r2SCAN predicts that monolayer In₂Se₃ with the α-In₂Se₃-type structure (at +4% biaxial strain, in a form that is polar, but stacked as AbBaC, on the polar form's lattice) (remark: not checked against measurements) has a total-energy difference E − E(polar) of 3.08 meV per 5-atom cell.